formula  space group  method  result
rhombohedral Zn<sub>3</sub>RhCa<sub>2</sub>  R-3m  HSE  ΔH<sub>f</sub> -0.40 eV per atom
SnGeSe4  P-42c  PET-OMat-S (machine-learned potential)  B<sub>0</sub> 20 GPa